First-principles data

Task: estimate the transition-state theory on r2SCAN+rVV10 (no better than guessing on published processes) result for the initial uptake of bis(tert-butylimido)bis(dimethylamido)molybdenum with no inhibitor on TiN(111), with a full layer of O in the places of the next N, and H on one O in three versus amorphous SiO2 with 4.1 OH per nm² (precursor at 10 Pa) (remark: this method missed its lab check on sticking probabilities; first steps on ideal surfaces, not a film's selectivity; one patch of a glass that a learned potential made; the slab has a lower form; this approach missed its lab check on selectivity; uptake on SiO2 may be too high; uptake on oxidised TiN may be too high).
Answer: log10 of the uptake rate on oxidised TiN over that on SiO2 (150 °C) 0.0, log10 of the uptake rate on oxidised TiN over that on SiO2 (250 °C) 0.0 and log10 of the uptake rate on oxidised TiN over that on SiO2 (350 °C) 0.0